PBEsol with spin-orbit coupling gives LiHgInSb₂ (R3m) a signed inversion gap at the PBEsol level (positive if normal, negative if inverted) of -0.24 eV.